GGA-PBEsol gives In3AlO6 (R3) (remark: doubtful) a directionally averaged hole effective mass (harmonic mean) of 2.633 m0.
AM05 gives MgZn4CdO6 (P3m1) a directionally averaged hole effective mass (harmonic mean) of 0.598 m0.
rVV10 gives orthorhombic MoSeTe (Pnma) a directionally averaged hole effective mass (harmonic mean) of 1.287 m0.
GGA-PBE predicts that tetragonal Cd₄TeSe₂S (P4̄2m) has a directionally averaged hole effective mass (harmonic mean) of 0.151 m0, a VRH shear modulus G of 14.80 GPa, a polycrystalline Young's modulus (Hill) of 39.82 GPa, a highest Γ-point phonon frequency of the simulation cell of 230.6 cm⁻¹, a Cd₄Se₃S–Cd₄Te₃S mixing energy (P4̄3m endmembers as reference) of 8.232 meV atom⁻¹ and a ν_VRH of 0.346.
optB88-vdW gives monoclinic ordered Hf₀.₅Zr₀.₅Cl₄ (P2) (remark: doubtful) a directionally averaged hole effective mass (harmonic mean) of 1.797 m0.
GGA-PBE gives CdMgZn2Se4 (P-42m) a directionally averaged hole effective mass (harmonic mean) of 0.277 m0, a VRH shear modulus G of 20.09 GPa, a polycrystalline Young's modulus (Hill) of 53.25 GPa, a highest Γ-point phonon frequency of the simulation cell of 284.2 cm⁻¹, a CdZn₃Se₄–CdMg₃Se₄ mixing energy (P4̄3m endmembers as reference) of 5.059 meV atom⁻¹ and a ν_VRH of 0.325.
r²SCAN+D3(BJ) predicts that a freestanding sheet of orthorhombic Bi₂S₃ (2 layers) has a directionally averaged hole effective mass (harmonic mean) of 2.083 m0.
DFT-LDA predicts that a sheet of Sn2S3Se (Pm) (2 layers) has a directionally averaged hole effective mass (harmonic mean) of 0.443 m0.
PBEsol+D3 gives triclinic Sn₃Se₂S₄ (P1̄) a directionally averaged hole effective mass (harmonic mean) of 0.671 m0.
PBE+D3(BJ) gives a sheet of In4TeSSe2 (Cm) (1 layer) a directionally averaged hole effective mass (harmonic mean) of 0.251 m0.
r²SCAN gives ScAlB2N4 (Pm) (remark: doubtful) a directionally averaged hole effective mass (harmonic mean) of 1.712 m0.
DFT-LDA predicts that a freestanding sheet of trigonal SnSSe (P3m1) (4 layers) has a directionally averaged hole effective mass (harmonic mean) of 1.476 m0.
r²SCAN gives monoclinic In₃Al₂ScN₆ (P2/m) a directionally averaged hole effective mass (harmonic mean) of 0.518 m0.
PBE+D3(BJ) predicts that rhombohedral KRbSeBr₃Cl₃ (R3m) (remark: doubtful) has a directionally averaged hole effective mass (harmonic mean) of 1.363 m0.
GGA-PBEsol gives triclinic NbTaLi₈K₂O₁₀ (P1) (remark: doubtful) a directionally averaged hole effective mass (harmonic mean) of 2.485 m0.
r²SCAN+D3(BJ) predicts that HfBr4 (P2/c) (remark: doubtful) has a directionally averaged hole effective mass (harmonic mean) of 1.225 m0.
GGA-PBEsol gives orthorhombic Hf₃SrBa₂O₉ (Cmmm) (remark: doubtful) a directionally averaged hole effective mass (harmonic mean) of 1.206 m0.
r²SCAN gives B12P6As3BiSb2 (Pm) a directionally averaged hole effective mass (harmonic mean) of 0.257 m0 and a B₄P₂AsSb–B₄P₂AsBi mixing energy (Pmm2 endmembers as reference) of 0.665 meV atom⁻¹.
BLYP gives rhombohedral AlScLa₂O₆ (R3̄) (remark: doubtful) a directionally averaged hole effective mass (harmonic mean) of 1.062 m0.
r²SCAN predicts that rhombohedral GaScIn₂O₆ (R3) (remark: doubtful) has a directionally averaged hole effective mass (harmonic mean) of 1.851 m0.
GGA-PBEsol gives a freestanding sheet of Sn₂HfS₆ a directionally averaged hole effective mass (harmonic mean) of 0.402 m0.
DFT-LDA gives orthorhombic GaInSc₄Y₂N₈ (Fmm2) a directionally averaged hole effective mass (harmonic mean) of 0.376 m0.
DFT-LDA predicts that monoclinic ordered Ga₀.₇₅In₀.₂₅N (Cm) has a directionally averaged hole effective mass (harmonic mean) of 0.356 m0.
PBE+D3 predicts that monoclinic ordered Mg₀.₂Zn₀.₈O (Cm) has a directionally averaged hole effective mass (harmonic mean) of 0.568 m0.